First-principles data

r2SCAN gives Na2CdPb in F-43m (r2SCAN structure) a mean Fermi velocity vF of 8.32 ×10⁵ m/s. HSE06 predicts that half-Heusler MgNiBi (r2SCAN structure) has a mean Fermi velocity vF of 9.29 ×10⁵ m/s. PBEsol gives Ir2Si in Pnma (r2SCAN structure, axes b < a < c) a mean Fermi velocity vF of 3.44 ×10⁵ m/s. PBEsol predicts that CaIn2 in P63/mmc (r2SCAN structure) has a mean Fermi velocity vF of 6.19 ×10⁵ m/s. LAK gives CsCl-type LiPd in Pm-3m (r2SCAN structure) a mean Fermi velocity vF of 11.4 ×10⁵ m/s. PBEsol predicts that LuCoGe2 in Cmcm (r2SCAN structure, axes a < c < b) has a mean Fermi velocity vF of 5.98 ×10⁵ m/s. r2SCAN + SOC predicts that ScRh3C in Pm-3m (r2SCAN structure) (remark: its Fermi surface is small, so slight doping could change this greatly) has a mean Fermi velocity vF of 3.43 ×10⁵ m/s. LAK gives body-centered cubic Sr (r2SCAN structure) a mean Fermi velocity vF of 4.14 ×10⁵ m/s. PBEsol gives Ca2Rh5B4 in Fmmm (r2SCAN structure, axes a < b < c) a mean Fermi velocity vF of 4.33 ×10⁵ m/s. HSE06 predicts that NP-LaPdSn (r2SCAN structure, axes b < a < c) has a mean Fermi velocity vF of 3.93 ×10⁵ m/s. PBEsol gives Al3Ni in Pnma (r2SCAN structure, axes c < a < b) a mean Fermi velocity vF of 7.32 ×10⁵ m/s. r2SCAN gives W2NiB2 in Immm (r2SCAN structure, axes a < b < c) a mean Fermi velocity vF of 4.37 ×10⁵ m/s. LAK gives C15 Laves phase TaV2 (r2SCAN structure) a mean Fermi velocity vF of 2.05 ×10⁵ m/s. HSE06 predicts that NaTl-type LiIn (r2SCAN structure) (remark: the lattice has imaginary phonons at 295 K in one or more functionals) has a mean Fermi velocity vF of 7.93 ×10⁵ m/s. HSE06 predicts that Ta5Sb4 in I4/m (r2SCAN structure) has a mean Fermi velocity vF of 4.93 ×10⁵ m/s. r2SCAN predicts that LaPd2Si2 in I4/mmm (r2SCAN structure) has a mean Fermi velocity vF of 6.78 ×10⁵ m/s. PBEsol predicts that Zr3O in R32 (r2SCAN structure) has a mean Fermi velocity vF of 2.35 ×10⁵ m/s. LAK predicts that LiRh2Ge in Fm-3m (r2SCAN structure) has a mean Fermi velocity vF of 9.01 ×10⁵ m/s. r2SCAN gives Zr5Sn3B in P63/mcm (r2SCAN structure) a mean Fermi velocity vF of 3.52 ×10⁵ m/s. r2SCAN gives YMgZn in P-62m (r2SCAN structure) a mean Fermi velocity vF of 4.11 ×10⁵ m/s. r2SCAN predicts that Ba5Pb3 in I4/mcm (r2SCAN structure) (remark: the structure isn't fully relaxed; its Fermi surface is small, so slight doping could change this greatly) has a mean Fermi velocity vF of 2.92 ×10⁵ m/s. PBEsol gives LaIr3B2 in P6/mmm (r2SCAN structure) a mean Fermi velocity vF of 5.32 ×10⁵ m/s. r2SCAN predicts that ZrBeSi in P63/mmc (r2SCAN structure) has a mean Fermi velocity vF of 5.87 ×10⁵ m/s. r2SCAN + SOC gives La3InC in Pm-3m (r2SCAN structure) a mean Fermi velocity vF of 3.11 ×10⁵ m/s. r2SCAN + SOC gives BaAl2Ge2 in Pnma (r2SCAN structure, axes b < a < c) (remark: its Fermi surface is small, so slight doping could change this greatly) a mean Fermi velocity vF of 3.26 ×10⁵ m/s. LAK gives La2PI2 in P-3m1 (r2SCAN structure) (remark: without dispersion, so weakly bound layers or chains may lie too far apart) a mean Fermi velocity vF of 5.25 ×10⁵ m/s. r2SCAN + SOC predicts that CaZnSn in P63/mmc (r2SCAN structure) has a mean Fermi velocity vF of 5.49 ×10⁵ m/s. r2SCAN predicts that Ca5Ag3 in I4/mcm (r2SCAN structure) has a mean Fermi velocity vF of 4.63 ×10⁵ m/s. HSE06 gives tetragonal Zr2Cu (r2SCAN structure) (remark: the lattice has imaginary phonons at 295 K in one or more functionals) a mean Fermi velocity vF of 5.35 ×10⁵ m/s. HSE06 predicts that CaNiH3 in Pm-3m (r2SCAN structure) has a mean Fermi velocity vF of 9.08 ×10⁵ m/s. r2SCAN + SOC predicts that TiOsP in P-62m (r2SCAN structure) has a mean Fermi velocity vF of 2.48 ×10⁵ m/s. r2SCAN predicts that AuGa in Pnma (r2SCAN structure, axes b < a < c) has a mean Fermi velocity vF of 11.1 ×10⁵ m/s.